Computed values

Compound & Space group & Method & Formation energy per atom [eV per atom] \\
\hline
trigonal In$_4$Sb$_2$S$_9$ & P$\bar{3}$c1, #165 & r2SCAN meta-GGA & -0.54 \\